At the r2SCAN+rVV10 level, a surface Cu atom (bonded to 8 Cu, and to As of the adsorbate; 0.1 Å above the adsorbate-free surface's top heavy atom) beside intact adsorbed AsH3 on clean Cu(100) (surface concentration Γ = 0.99 nm⁻²) shows a smallest bond length d(Cu–Cu) of 2.54 angstrom, a Cu-Cu bond length (max) of 2.55 angstrom and a substrate–adsorbate bond distance d(Cu–As) of 2.37 angstrom.